{"compound": "cubic FeCo3N", "space_group": "Pm-3m, #221", "method": "PBEsol", "elastic constant C44 [GPa]": 101.8, "maximum spin magnetic moment on a single atom [μ_B]": 3.035, "MCA energy (positive for easy-axis anisotropy) [meV per atom]": 0.000, "K_MCA (> 0 for an easy axis) [MJ/m³]": 0.000, "local orbital moment on the most magnetic species [μ_B]": 0.078, "Poisson's ratio from the Hill-averaged bulk and shear moduli": 0.293}
{"compound": "rhombohedral Lu6MoO12", "method": "PET-OMAD-S (machine-learned potential)", "elastic constant C44 [GPa]": 53.41, "Poisson's ratio from the Hill-averaged bulk and shear moduli": 0.312, "longitudinal wave speed cL in a polycrystal [km s⁻¹]": 4.422, "isotropic aggregate VS [km s⁻¹]": 2.313, "Debye temperature from elastic wave velocities [K]": 329.0}
{"compound": "tetragonal ordered CuSn0.5Si0.5P2", "space_group": "I-4, #82", "method": "PET-OMAD-S (machine-learned potential)", "elastic constant C44 [GPa]": 30.09, "Poisson's ratio from the Hill-averaged bulk and shear moduli": 0.387, "longitudinal wave speed cL in a polycrystal [km s⁻¹]": 5.212, "isotropic aggregate VS [km s⁻¹]": 2.238, "Debye temperature from elastic wave velocities [K]": 282.1}
{"compound": "tetragonal Fe7Co5PdNi", "space_group": "P4mm, #99", "method": "PET-OMat-S (machine-learned potential)", "elastic constant C44 [GPa]": 107.9, "Poisson's ratio from the Hill-averaged bulk and shear moduli": 0.353, "longitudinal wave speed cL in a polycrystal [km s⁻¹]": 5.324, "isotropic aggregate VS [km s⁻¹]": 2.535, "Debye temperature from elastic wave velocities [K]": 372.8}